## cubic MoV2W [Fm-3m, #225], at 6 GPa
r²SCAN results
density of electronic states g(E) within roughly 0.2 eV on either side of the Fermi level: 0.724 states/eV per atom
mean magnitude of the group velocity on the Fermi surface: 6.217 10⁵ m/s

## orthorhombic LuPb [Cmcm, #63], on the lattice of ScPb
r²SCAN results
density of electronic states g(E) within roughly 0.2 eV on either side of the Fermi level: 0.456 states/eV per atom
mean magnitude of the group velocity on the Fermi surface: 5.700 10⁵ m/s

## cubic AlCuNiTi [F-43m, #216], +1% biaxial strain in the (001) plane
r²SCAN results
density of electronic states g(E) within roughly 0.2 eV on either side of the Fermi level: 0.485 states/eV per atom
mean magnitude of the group velocity on the Fermi surface: 3.254 10⁵ m/s
elastic strain energy: 1.441 meV atom⁻¹
average of the two in-plane principal stresses (tension taken as positive): 1.753 GPa

## tetragonal BaIn2Sc [P4/mmm, #123], on the lattice of BaYIn2
OFR2 results
density of electronic states g(E) within roughly 0.2 eV on either side of the Fermi level: 0.821 states/eV per atom
mean magnitude of the group velocity on the Fermi surface: 3.941 10⁵ m/s

## hexagonal magnesium diboride, -1.5% uniaxial strain along [11-20]
HSE06 results
remark: doubtful: the cell isn't fully relaxed
density of electronic states g(E) within roughly 0.2 eV on either side of the Fermi level: 0.183 states/eV per atom
mean magnitude of the group velocity on the Fermi surface: 9.564 10⁵ m/s
elastic strain energy: 1.849 meV atom⁻¹
uniaxial stress (+ tensile, − compressive): -5.692 GPa

## La2PtTe [R-3m]
rev-vdW-DF2 results
density of electronic states g(E) within roughly 0.2 eV on either side of the Fermi level: 0.566 states/eV per atom
mean magnitude of the group velocity on the Fermi surface: 3.060 10⁵ m/s
Voigt–Reuss–Hill shear modulus: 26.92 GPa
E_VRH: 70.67 GPa
stiffness matrix element C11: 95.55 GPa
stiffness matrix element C12: 38.54 GPa

## tetragonal AgRu2Ta [I-4m2, #119]
HSE06 results
density of electronic states g(E) within roughly 0.2 eV on either side of the Fermi level: 0.655 states/eV per atom
mean magnitude of the group velocity on the Fermi surface: 3.469 10⁵ m/s

## tetragonal AlCuNb2 [I4/mmm, #139]
AM05 results
density of electronic states g(E) within roughly 0.2 eV on either side of the Fermi level: 0.541 states/eV per atom
mean magnitude of the group velocity on the Fermi surface: 4.710 10⁵ m/s